Stillinger-Weber (force field) run on trigonal ordered Cd0.75Zn0.25Se0.5Te0.5 (P3m1, #156), -1.5% uniaxial strain along [0001] finished: E(ε) − E(0) = 1.315 meV atom⁻¹, σ_uniaxial (tensile > 0) = -0.921 GPa
PBEsol+D3(BJ) run on AlSb finished: G_VRH = 28.81 GPa, VRH Young's modulus = 74.15 GPa, second-order elastic constant C11 = 84.14 GPa, second-order elastic constant C12 = 44.86 GPa, second-order elastic constant C44 = 37.25 GPa; vs experiment: shear modulus 31.1 GPa (zincblende, isotropic polycrystal average), Young's modulus 83 GPa (polycrystal, 298 K), C11 89.4 GPa (cubic ZnS structure), C12 43.4 GPa (cubic), C44 41.5 GPa (300 K)